[HSE] AcErO₃ (space group Pnma, no. 62) (remark: 4f levels left out): calculated least direct gap = 5.95 eV, calculated band gap with spin-orbit coupling = 5.82 eV, calculated least direct gap with spin-orbit coupling = 5.90 eV
[r2SCAN+rVV10] C₁₄H₁₂O₈SZn (space group P2/c, no. 13): calculated least direct gap = 3.61 eV